Computed values

crystal  case  functional  remark  result
freestanding ZrO$_2$ membrane with (001) faces and 6 cation layers, derived from the tetragonal P42/nmc polymorph  indexed on a 3.6 × 3.6 × 5.2 Å cell, with 2 × (O replaced by NH) on each face per 26 Å² cell  one-shot HSE06 on r²SCAN+rVV10 orbitals and geometries  not checked against measurements; sensitive to the arrangement of H; the k-mesh can miss a band edge  mean ionization potential (IP) of the top and bottom surfaces 5.79 eV; EA (average of both surfaces) 1.74 eV; calculated band gap E$_g$ (counting any surface states) 4.06 eV
isolated slab with 5 metal-atom layers built from bulk ferroelectric Pca21 Hf$_{0.5}$Zr$_{0.5}$O$_2$ in the (011) orientation  polar axis c, Hf and Zr in alternate planes, bare  HSE06 on r²SCAN+rVV10 geometries  not checked against measurements; it may have no barrier to the lower form; only metastable; the k-mesh can miss a band edge  surface ionization energy at the positive end of the polarization 5.45 eV; ionization energy of the negative polar surface 6.99 eV; electron affinity χ of the positively poled surface 1.49 eV; electron affinity (EA) on the face with negative polarisation charge 3.02 eV; calculated band gap E$_g$ (counting any surface states) 3.96 eV
a free-standing (101) film of 6 cation layers cut from polar orthorhombic (Pca21) HfO2  polar axis c, with 1 × (F⁻ added on the positive face and O replaced by F on the negative face) per 36 Å² cell  HSE06 on r²SCAN+rVV10 geometries  not checked against measurements; the k-mesh can miss a band edge  surface ionization energy at the positive end of the polarization 7.90 eV; ionization energy of the negative polar surface 8.28 eV; electron affinity χ of the positively poled surface 2.52 eV; electron affinity (EA) on the face with negative polarisation charge 2.91 eV; calculated band gap E$_g$ (counting any surface states) 5.37 eV
wurtzite AlN (0001) slab model (space group P63mc, 3 cation layers, no substrate)  2×2 cell, with 3 × (OH⁻ added on the positive face and H⁺ added on the negative face) per 33 Å² cell  HSE06 on r²SCAN+rVV10 geometries  not checked against measurements; sensitive to the arrangement of H; the k-mesh can miss a band edge  surface ionization energy at the positive end of the polarization 5.64 eV; ionization energy of the negative polar surface 4.80 eV; electron affinity χ of the positively poled surface 1.72 eV; electron affinity (EA) on the face with negative polarisation charge 0.87 eV; calculated band gap E$_g$ (counting any surface states) 3.92 eV
5-cation-layer brookite TiO$_2$(111) slab in vacuum  indexed on a 9.2 × 5.4 × 5.1 Å cell, bare  r²SCAN+rVV10  not checked against measurements; the k-mesh can miss a band edge  mean ionization potential (IP) of the top and bottom surfaces 7.61 eV; EA (average of both surfaces) 4.79 eV; calculated band gap E$_g$ (counting any surface states) 2.81 eV
free-standing β-Ga$_2$O$_3$ ($\bar{2}$01) slab (C2/m phase) with 6 cation layers  indexed on a 12.2 × 3.0 × 5.8 Å cell, 2×1 cell, with 2 H2O taken up on each face per 45 Å² cell  one-shot HSE06 on r²SCAN+rVV10 orbitals and geometries  this method missed its lab check; sensitive to the arrangement of H; the k-mesh can miss a band edge  ionization energy from the bulk VBM averaged over both surfaces 8.84 eV
a free-standing (100) film of 8 cation layers cut from rock salt (Fm-3m) MgO  bare  one-shot HSE06 on r²SCAN+rVV10 orbitals and geometries  this method missed its lab check; the k-mesh can miss a band edge  ionization energy from the bulk VBM averaged over both surfaces 6.25 eV
free-standing (100) film of 7 cation layers cut from body-centred tetragonal (P42/mnm) GaN  indexed on a 5.5 × 5.5 × 3.2 Å cell, bare  r²SCAN+rVV10  the same calculation in HSE06 missed its lab check; the k-mesh can miss a band edge  ionization energy from the bulk VBM averaged over both surfaces 5.94 eV